- ZnIr2Se4 (zinc iridium selenide) [Fd-3m, cubic]: DFT (r2SCAN) theoretical density 8.79 g/cc, decomposition energy ΔEd (compound minus competing phases) 25 meV atom⁻¹, E_coh per atom 4.18 eV/atom
- LuY2H4 (lutetium yttrium hydride) [R-3m, rhombohedral]: DFT (r2SCAN) magnetization M 0.0 μB per atom
- Mg2PoTe [Pbam]: hybrid DFT (HSE06) theoretical electronic band gap 2.5 eV
- KBaSb (potassium barium antimonide) [Pnma, orthorhombic]: r²SCAN+rVV10 theoretical density 4.10 g/cc, decomposition energy ΔEd (compound minus competing phases) 46 meV atom⁻¹, E_coh per atom 2.96 eV/atom
- K3NaFeCl6 [R-3c]: r²SCAN+U+rVV10 theoretical direct gap Eg^dir 3.26 eV
- KFeO2 (potassium iron oxide) [P6_322, hexagonal]: r²SCAN+U magnetization M 0.0 μB per atom
- CsScMo2O8 (cesium scandium molybdenum oxide) [P-3m1, trigonal]: DFT (r2SCAN) magnetization M 0.0 μB per atom
- KNaO (potassium sodium oxide) [Cmcm, orthorhombic]: hybrid DFT (HSE06) theoretical electronic band gap 2.8 eV